According to the RPA on parting layers (on PBEsol's orbitals, with rev-vdW-DF2's spacing and relaxation), r-BS (R-3m) has an exfoliation energy per unit area at the RPA level of 14.3 meV/Å². According to the RPA on parting layers (on PBEsol's orbitals, with r2SCAN+rVV10's spacing and relaxation), VO(SeO3)F (P21) has an exfoliation energy per unit area at the RPA level of 24.9 meV/Å². According to the RPA on parting layers (on PBEsol's orbitals, with r2SCAN+D4's spacing and relaxation), chalcostibite CuSbS2 (Pnma) has an exfoliation energy per unit area at the RPA level of 49.3 meV/Å². According to the RPA on parting layers (on PBEsol's orbitals, with optB86b-vdW's spacing and relaxation), Si2S3Cl2 (C2/m) has an exfoliation energy per unit area at the RPA level of 8.8 meV/Å². At the the RPA on parting layers (on PBEsol's orbitals, with r2SCAN+D4's spacing and relaxation) level, ZnMoTeO6 (P21212) shows an exfoliation energy per unit area at the RPA level of 24.2 meV/Å². According to the RPA on parting layers (on PBEsol's orbitals, with r2SCAN+rVV10's spacing and relaxation), TlCoO2(OH)2 (Pc) has an exfoliation energy per unit area at the RPA level of 59.5 meV/Å². According to the RPA on parting layers (on PBEsol's orbitals, with r2SCAN+D4's spacing and relaxation), CdP2O6N2H6 (P-3) has an exfoliation energy per unit area at the RPA level of 12.3 meV/Å². At the the RPA on parting layers (on PBEsol's orbitals, with r2SCAN+D4's spacing and relaxation) level, PoTe2 (P-3m1) shows an exfoliation energy per unit area at the RPA level of 21.3 meV/Å². According to the RPA on parting layers (on PBEsol's orbitals, with r2SCAN+rVV10's spacing and relaxation), Li2VO3(OH) (P21) has an exfoliation energy per unit area at the RPA level of 25.8 meV/Å². At the the RPA on parting layers (on PBEsol's orbitals, with rev-vdW-DF2's spacing and relaxation) level, Bi2Se2S (R-3m) shows an exfoliation energy per unit area at the RPA level of 18.3 meV/Å². According to the RPA on parting layers (on PBEsol's orbitals, with r2SCAN+D4's spacing and relaxation), Bi2OS2 (P4/nmm) has an exfoliation energy per unit area at the RPA level of 33.6 meV/Å². According to the RPA on parting layers (on PBEsol's orbitals, with r2SCAN+rVV10's spacing and relaxation), TlRhO2(OH)2 (Pm) has an exfoliation energy per unit area at the RPA level of 63.1 meV/Å². At the the RPA on parting layers (on PBEsol's orbitals, with r2SCAN+U+rVV10's spacing and relaxation) level, CrOCl (Pmmn) shows an exfoliation energy per unit area at the RPA level of 12.1 meV/Å². At the the RPA on parting layers (on PBEsol's orbitals, with r2SCAN+rVV10's spacing and relaxation) level, HgV2O6 (P-1) shows an exfoliation energy per unit area at the RPA level of 30.3 meV/Å². At the the RPA on parting layers (on PBEsol's orbitals, with r2SCAN+rVV10's spacing and relaxation) level, TaN2H (R3m) shows an exfoliation energy per unit area at the RPA level of 35.3 meV/Å². At the the RPA on parting layers (on PBEsol's orbitals, with r2SCAN+rVV10's spacing and relaxation) level, LiSnN (P63mc) shows an exfoliation energy per unit area at the RPA level of 60.7 meV/Å². At the the RPA on parting layers (on PBEsol's orbitals, with optB88-vdW's spacing and relaxation) level, Sn2TeSe (Pmc21) shows an exfoliation energy per unit area at the RPA level of 28.6 meV/Å². According to the RPA on parting layers (on PBEsol's orbitals, with r2SCAN+rVV10's spacing and relaxation), Li2TeCl6 (P-31m) has an exfoliation energy per unit area at the RPA level of 9.7 meV/Å². At the the RPA on parting layers (on PBEsol's orbitals, with r2SCAN+rVV10's spacing and relaxation) level, LiSn2O3(OH)3 (Cm) shows an exfoliation energy per unit area at the RPA level of 60.4 meV/Å². At the the RPA on parting layers (on PBEsol's orbitals, with r2SCAN+rVV10's spacing and relaxation) level, BeReON2H (Pm) shows an exfoliation energy per unit area at the RPA level of 69.1 meV/Å². At the the RPA on parting layers (on PBEsol's orbitals, with r2SCAN+rVV10's spacing and relaxation) level, β-V2O5 (P21/m) shows an exfoliation energy per unit area at the RPA level of 19.8 meV/Å². According to the RPA on parting layers (on PBEsol's orbitals, with r2SCAN+D4's spacing and relaxation), BiCu2SbS4 (Pmn21) has an exfoliation energy per unit area at the RPA level of 57.3 meV/Å². At the the RPA on parting layers (on PBEsol's orbitals, with r2SCAN+rVV10's spacing and relaxation) level, CdPtO2(OH)2 (C2/m) shows an exfoliation energy per unit area at the RPA level of 55.7 meV/Å². At the the RPA on parting layers (on PBEsol's orbitals, with r2SCAN+D4's spacing and relaxation) level, CdS2O6F2 (P-3) shows an exfoliation energy per unit area at the RPA level of 6.8 meV/Å². At the the RPA on parting layers (on PBEsol's orbitals, with r2SCAN+rVV10's spacing and relaxation) level, Ag2SnCl6 (R-3) shows an exfoliation energy per unit area at the RPA level of 11.3 meV/Å². At the the RPA on parting layers (on PBEsol's orbitals, with r2SCAN+rVV10's spacing and relaxation) level, Na2Ge(OH)6 (R-3) shows an exfoliation energy per unit area at the RPA level of 16.5 meV/Å². According to the RPA on parting layers (on PBEsol's orbitals, with r2SCAN+rVV10's spacing and relaxation), AgCSO3F3 (R-3) has an exfoliation energy per unit area at the RPA level of 4.3 meV/Å².